First-principles data

Q: What does r²SCAN+rVV10 give for a surface N atom (bonded to 3 Ga, and to Al of the adsorbate; 0.1 Å above the adsorbate-free surface's top heavy atom) beside intact adsorbed AlEt3 on bare, unpassivated (10-10) GaN (coverage 1.01 per nm²) (remark: at best metastable, as a reacted form is lower)?
A: The shortest N–Ga bond length is 1.88 Å, the longest N–Ga bond length is 1.98 Å and the interatomic distance of the N-Al bond (substrate to adsorbate) is 1.90 Å.